When the (110) Ba2ZnIn surface in Fm-3m, no. 225 (11.6 Å thick film) is calculated with AM05, the density of states within about 0.2 eV of the Fermi level is 0.892 states/eV per atom.
When the (10-10) Fe2Co3Ga surface in P-3m1, no. 164 (6.9 Å thick film) is calculated with LDA, the net magnetic moment is 1.58 μB/atom.
When a Mo-for-Nb substitution (Mo_Nb) in Mg3Nb6O11 in P-3m1, no. 164 (on 1 of 12 sublattice sites) is calculated with HSE06, the theoretical widest gap near the Fermi level is 1.014 eV, the theoretical gap between filled and empty levels is 1.014 eV, the net spin moment of the cell is 1 μB and the largest spin moment on one atom is 0.683 μB.
When CoCu6 in R-3m, no. 166 is calculated with MEAM (force field), the volume is 11.7 Å³/atom.
We ran vdW-DF-cx on a Pd-for-Hf substitution (Pd_Hf) in cubic Hf3N4 (4.17% Pd doping) (remark: doubtful: the moment doesn't fit the electron count, so bands are partly filled on this k-mesh) and found that its theoretical widest gap near the Fermi level is 0.419 eV and its theoretical gap between filled and empty levels is 0.000 eV. Experiment gives undoped Hf3N4 (cubic (c-Hf3N4), I-43d) a band gap of 1.8 eV.
When Mg5GaSn in P4/mmm, no. 123 is calculated with PBEsol (remark: doubtful), the density of states within about 0.4 eV of the Fermi level is 0.286 states/eV per atom.
We ran MS-B86bl on Rb2MgClBr3 in Immm, no. 71 and found that its mean electron effective mass is 0.41 m_e.
When WMoCrC3 in P3m1, no. 156 is calculated with r²SCAN+rVV10, the formation energy is -0.10 eV/atom.
When Zn substituting for In (next to 1 In and 11 Pd) in Pd13In3 in Amm2 (1 in 6) is calculated with HSE06, the density of states within about 0.4 eV of the Fermi level is 0.481 states/eV per atom.
We ran HSE06 on a Cd-for-Cu substitution (Cd_Cu) in PtNiCuAl3 in P3m1, no. 156 (on 1 of 6 sublattice sites) and found that its substitution energy is 1.75 eV.
When an Au-for-Mg substitution (Au_Mg) in SrMg2H6 in P4/mmm, no. 123 (on 1 of 8 sublattice sites) is calculated with SCAN (remark: doubtful: it includes the strain energy of another functional's geometry), the substitution energy is 2.74 eV.
When a Eu-for-Ba substitution (Eu_Ba) in KBa4Bi3O in Fmmm, no. 69 (on 1 of 16 sublattice sites) is calculated with CAM-B3LYP, the theoretical gap between filled and empty levels is 3.758 eV, the net spin moment of the cell is 7 μB and the largest spin moment on one atom is 6.819 μB.
When Mn5Fe3Co4Si4 in P-43m is calculated with PBEsol (remark: doubtful), the volume is 10.6 Å³/atom.
We ran HSE06 on Hf2ZrN4 in Cmcm, no. 63 and found that its lattice constant a is 3.093 Å, its lattice constant b is 10.32 Å, its lattice constant c is 10.36 Å, its density is 10.13 g/cm³, its mean distance to the nearest neighbour is 2.148 Å and its mean distance from Zr to its 6 nearest neighbours is 2.290 Å.
When a neutral Sn antisite on the Pd site (Sn_Pd) (site 2 of 5) in NbPd12Sn3 in P4/mmm, no. 123 (32-atom simulation cell, with respect to the elemental phases) is calculated with OFR2 (remark: doubtful: it includes the strain energy of another functional's geometry), the formation energy is 2.05 eV.
When a neutral Ag-site vacancy (V_Ag) in Mo7Ag in P4/mmm, no. 123 (32-atom cell, Mo-rich growth conditions) is calculated with HSE06 (remark: doubtful: it includes the strain energy of another functional's geometry), the formation energy is 4.14 eV.
When a N-for-O substitution (N_O) (next to 2 Al, 1 Fe and 1 Mg) in MgFeAlO4 in Imma, no. 74 (on 1 of 16 sublattice sites) is calculated with HSE06, the theoretical widest gap near the Fermi level is 2.228 eV, the theoretical gap between filled and empty levels is 2.228 eV, the net spin moment of the cell is 1 μB and the largest spin moment on one atom is 4.167 μB.
When the (110) surface of Mo3Cr4 in I4/mmm (6.3 Å film) is calculated with PET-OMat-S (machine-learned potential), the surface energy is 2.84 J/m2.
We ran r²SCAN on a neutral Ir-site vacancy (V_Ir) (8-fold site) in Ir3RhIn4 in I4/mmm, no. 139 (supercell of 32 atoms) and found that its density of states within about 0.4 eV of the Fermi level is 0.456 states/eV per atom.
When MnP-type PtSi is calculated with OFR2, the density of states within about 0.4 eV of the Fermi level is 0.240 states/eV per atom.
We ran PET-OMat-S (machine-learned potential) on Au3Ag3In2 in P3m1, no. 156 (remark: without LO-TO splitting) and found that its highest zone-center phonon frequency is 155 cm-1.
When Ca6SeTe2S3 in C2, no. 5 is calculated with M06-SX, the theoretical band gap is 2.69 eV.
When an Ir-for-Ge substitution (Ir_Ge) (site 5 of 6) in GeS2 in Pc, no. 7 (on 1 of 12 sublattice sites) is calculated with PBEsol (remark: doubtful: a label or description may not fit the structure that was computed), the mean distance from the doped site to its 4 nearest neighbours is 2.275 Å.
When the (001) surface of SrCoGe2O6 in C2/c (10.5 Å film) is calculated with HSE12 (remark: doubtful: the result may have an error that comes from the set-up or the analysis), the largest spin moment on one atom is 2.724 μB.
We ran r²SCAN on a slab model of the (110) surface of Au5CuBi4 (thickness ~12 Å, As replacing the outermost Bi atoms) and found that its work function is 4.72 eV.
When a neutral Ge-site vacancy (V_Ge) (10-fold site) in ordered Ta5Ge2.5Si0.5 in F222, no. 22 (32-atom simulation cell, with respect to the elemental phases) is calculated with PBEsol, the formation energy is 4.02 eV.
We ran rev-vdW-DF2 on LaSnSe in P4/nmm, no. 129 and found that its density of states within about 0.4 eV of the Fermi level is 0.504 states/eV per atom.
When Cu3IrIn8 in Pm-3m, no. 221 is calculated with HSE06, the theoretical band gap is 0.00 eV.
When the (100) surface of NaAg2AsO4 in I-42m (4.9 Å film) is calculated with r²SCAN, the electron affinity is 3.48 eV.
We ran HSE06 on MgZn4Se4Te in Cm, no. 8 and found that its shortest distance between two atoms is 2.461 Å.
When B2 VRu in Pm-3m, no. 221 is calculated with LDA, the density of states within about 0.4 eV of the Fermi level is 1.580 states/eV per atom.
We ran r²SCAN+D3(BJ)-ATM on a sheet of SnPtO4 and found that its electron affinity is 5.17 eV.